{"formula": "K2WF7", "sg": "P1", "case": "element: K", "xc": "r²SCAN+U", "mean binding energy of potassium atoms occupying interstitial voids [eV/atom]": 3.18, "average potassium insertion voltage [V]": 3.18, "volumetric swelling on potassium uptake [%]": 0.9, "potassium uptake in atoms per formula unit": 1, "energy of the K-filled structure relative to competing phases [meV atom⁻¹]": -44}